Computed values

Formula; Space group; Case; Functional; Remark; E_surf [J/m2]
ScZr4N; C2/c; (110) surface plane; DFT-r2SCAN; -; 1.78
Ca3ZnO; Imma; (130) surface; DFT-r2SCAN; -; 0.76
Mg3Se2S; Cc; (101) surface; DFT-r2SCAN; -; 0.58
Mo2Be; I4/mcm; (103) surface plane; DFT-r2SCAN; -; 3.29
Sn3Te; P4/mmm; (100) surface plane; r2SCAN+rVV10; -; 0.55
Ag2HgSiO4; Fmm2; (010) surface plane; DFT-r2SCAN; -; 0.44
Mn3Pd7; C2/m; (111) surface plane; r2SCAN+rVV10; -; 2.13
BaCaCoN2; C2/m; (001) surface plane; DFT-r2SCAN; -; 0.47
PoO2; Fm-3m; (100) surface; r2SCAN+rVV10; perhaps lowered by a distortion; 0.91
Ni2Zn3Ge; Fd-3m; (331) surface, no spin; DFT-r2SCAN; -; 1.40
V4Si2C; Pbam; (120) surface plane; DFT-r2SCAN; -; 2.79
Ag3PSe4; Pmn21; (010) surface; r2SCAN+rVV10; -; 0.27
LiHfAu4; C2/m; (001) surface plane; DFT-r2SCAN; -; 0.93
L21 Co2NbAl; -; (111) surface plane; DFT-r2SCAN; -; 2.99
Ba5Ga6O14; Cmc21; (221) surface; DFT-r2SCAN; -; 0.87
Bi2WO6; Aea2; (131) surface plane; DFT-r2SCAN; -; 0.61
TaZn2; P6_3/mmc; (10-12) surface plane; DFT-r2SCAN; -; 2.32
Fe8Ga; I4/mmm; (110) surface plane; DFT-r2SCAN; -; 2.16
Sr2FeTaO6; P21/c; (010) surface; DFT-r2SCAN; -; 1.31
Os3Si7; Im-3m; (111) surface; DFT-r2SCAN; -; 1.47
Sr8Bi4OF2; I4/mmm; (001) surface plane; DFT-r2SCAN; -; 0.40
Tb2RhAl3; R-3m; (02-21) surface plane; DFT-r2SCAN; -; 1.40
Mg3Fe3(PO4)4; P1; (011) surface plane; DFT-r2SCAN; -; 0.61
TaNbO2N2; C2/m; (100) surface; DFT-r2SCAN; -; 0.99
Ca3PbTi4O12; Pm; (021) surface plane; r2SCAN+rVV10; -; 1.39
Zn5Te4S; Imm2; (010) surface; r2SCAN+rVV10; -; 0.43
Y2O2(O2); C2/m; (001) surface plane; r2SCAN+rVV10; -; 1.22
NbCrGe; P-62m; (11-21) surface, no spin; DFT-PBEsol; -; 2.32
Nb2PdTe6; C2/m; (40-3) surface plane; r2SCAN+rVV10; -; 0.29
LaTaO4; Cmc21; (010) surface; DFT-r2SCAN; -; 0.80
HfTiSb; Pnma; (210) surface plane; DFT-r2SCAN; -; 1.31
Nb2AlC MAX phase; P6_3/mmc; (20-21) surface plane; DFT-r2SCAN; -; 2.30